Simulation summary

At the optB88-vdW//rev-vdW-DF2 level, the reaction Ta((CH3)3CN)(N(CH3)2)2(NH)* → Ta((CH3)3CN)(N(CH3)2)2N* + H* on N-terminated ε-TaN(10-11) (remark: the same calculation in rev-vdW-DF2 missed its lab check) shows an activation barrier from the adsorbed reactant of 0.93 eV.